Fe7Ga (I4/mmm) was studied in rMS-RPBEl, where its net spin moment equals 2.08 Bohr magnetons per atom.
orthorhombic MoCoPt2 (Pmm2) (spins up-down-up-down) was studied in HISS, where its net spin moment equals 0.00 Bohr magnetons per atom.
MnAl2Ge (Cmcm) (spins alternating (100) planes) was studied in MS1, where its net spin moment equals 0.00 Bohr magnetons per atom.
Within GGA-PBEsol, AgCo7 (P-6m2) is found to have a net spin moment of 1.43 Bohr magnetons per atom.